double perovskite Sr2AlTaO6 in Fm-3m by PBEsol → mean high-frequency relative permittivity 4.386, long-wavelength index of refraction (isotropic average) 2.094, n_e − n_o 0.000